Simulation summary

(311) fluorite-type PtSn2 surface (space group Fm-3m, cubic), film thickness 7.8 Å | r²SCAN | mean nearest-neighbor separation 2.688 Å | slab thickness d between the centres of the outermost atoms 6.563 Å | minimum nearest-neighbour distance 2.623 Å
(10-11) hexagonal VB2 surface, film thickness 3.9 Å | r²SCAN | mean nearest-neighbor separation 1.848 Å | slab thickness d between the centres of the outermost atoms 2.541 Å | minimum nearest-neighbour distance 1.684 Å
(010) TaRh6Pt5 surface (space group Cmmm, orthorhombic), film thickness 17.4 Å | r²SCAN | mean nearest-neighbor separation 2.680 Å | slab thickness d between the centres of the outermost atoms 15.42 Å | minimum nearest-neighbour distance 2.626 Å
MgCdZnS3 (space group Imm2), (010) surface, 7.9 Å film | HSE | mean nearest-neighbor separation 2.370 Å | slab thickness d between the centres of the outermost atoms 6.367 Å | minimum nearest-neighbour distance 2.298 Å
Li6S2Se (space group I4/mmm), (101) surface, 11.9 Å film | GGA-PBEsol | mean nearest-neighbor separation 2.447 Å | slab thickness d between the centres of the outermost atoms 11.21 Å | minimum nearest-neighbour distance 2.392 Å
(100) HfNbTi2O8 surface (space group Cmmm, orthorhombic), film thickness 9.9 Å | r²SCAN | mean nearest-neighbor separation 1.938 Å | slab thickness d between the centres of the outermost atoms 9.108 Å | minimum nearest-neighbour distance 1.821 Å
(110) RhNiAl2 surface (space group Fm-3m, cubic), film thickness 4.1 Å | r²SCAN | mean nearest-neighbor separation 2.484 Å | slab thickness d between the centres of the outermost atoms 2.129 Å | minimum nearest-neighbour distance 2.472 Å
AgBiF4 (space group P4/mmm), (101) surface, 6.5 Å film | HSE | mean nearest-neighbor separation 2.313 Å | slab thickness d between the centres of the outermost atoms 4.835 Å | minimum nearest-neighbour distance 2.198 Å
Ti2Nb2In (space group C2/m), (110) surface, 12.7 Å film | r²SCAN | mean nearest-neighbor separation 2.719 Å | slab thickness d between the centres of the outermost atoms 11.52 Å | minimum nearest-neighbour distance 2.586 Å
(10-10) V2GaC MAX phase surface, film thickness 12.6 Å | r²SCAN | mean nearest-neighbor separation 2.153 Å | slab thickness d between the centres of the outermost atoms 11.66 Å | minimum nearest-neighbour distance 1.942 Å
(11-20) RhCoCu2Al6 surface (space group P3m1, trigonal), film thickness 4.1 Å | r²SCAN | mean nearest-neighbor separation 2.444 Å | slab thickness d between the centres of the outermost atoms 2.211 Å | minimum nearest-neighbour distance 2.366 Å
(010) ordered Cd0.75Hg0.25S0.75Se0.25 surface (space group Cm, monoclinic), film thickness 10.4 Å | HSE | mean nearest-neighbor separation 2.517 Å | slab thickness d between the centres of the outermost atoms 9.006 Å | minimum nearest-neighbour distance 2.439 Å
(010) Hf2NbWC4 surface (space group C2/m, monoclinic), film thickness 7.9 Å | r²SCAN | mean nearest-neighbor separation 2.127 Å | slab thickness d between the centres of the outermost atoms 6.405 Å | minimum nearest-neighbour distance 2.012 Å
(110) L21 ScPt2In surface, film thickness 4.6 Å | r²SCAN | mean nearest-neighbor separation 2.678 Å | slab thickness d between the centres of the outermost atoms 2.678 Å | minimum nearest-neighbour distance 2.620 Å
Hf4RhCu (space group P4/mmm), (110) surface, 9.0 Å film | r²SCAN | mean nearest-neighbor separation 2.687 Å | slab thickness d between the centres of the outermost atoms 6.735 Å | minimum nearest-neighbour distance 2.654 Å
(110) Zr3Ni surface (space group Cmcm, orthorhombic), film thickness 12.3 Å | r²SCAN | mean nearest-neighbor separation 2.567 Å | slab thickness d between the centres of the outermost atoms 11.27 Å | minimum nearest-neighbour distance 2.412 Å